Computed values

| Formula | Symmetry | System | Functional | Remark | Result |
|---|---|---|---|---|---|
| α-Al2O3 | R-3c | Ca on Al's site next to La on Al's site, in its lowest form at each charge | HSE06 hybrid DFT | not checked against measurements | E_f(strained) − E_f(unstrained) for q = -1 at EF = E_VBM, hydrostatic ΔV/V0 = -1.5% 717 meV; E_f(strained) − E_f(unstrained) for q = -1 at EF = E_VBM, hydrostatic ΔV/V0 = +1.5% -702 meV; change in defect formation energy at -2% biaxial strain in the (001) plane for charge state -1, with the Fermi level at the VBM 1974 meV; change in defect formation energy at +2% biaxial strain in the (001) plane for charge state -1, with the Fermi level at the VBM -2079 meV; strain-induced shift in formation energy for the lowest-energy defect orientation, uniaxial stress along [100], -1% strain, q = -1, EF = E_VBM 322 meV; strain-induced shift in formation energy for the lowest-energy defect orientation, uniaxial stress along [100], +1% strain, q = -1, EF = E_VBM -398 meV |
| CoSi | No. 198 | B20 structure, tension along [100], transverse stresses relaxed | DFT (PBEsol) | the same calculation in r2SCAN missed its lab check | ideal strength in tension (first peak of the true stress vs. strain curve) 25.4 GPa |
| hexafluorobutadiene adsorbed on Si0.5Ge0.5(100)-(2×1), with one Cl on each dimer atom | - | intact molecule, surface coverage 0.82 nm^-2 | rev-vdW-DF2//r2SCAN+rVV10 | not checked against measurements; one random arrangement of the alloy | adsorption energy (negative if bound) -0.26 eV |
| Zr | P63/mmc | dissolved Cr | PBEsol on r2SCAN geometries | the same calculation in r2SCAN missed its lab check | equilibrium activation energy for diffusion by the interstitial mechanism, relative to its most stable site 0.84 eV |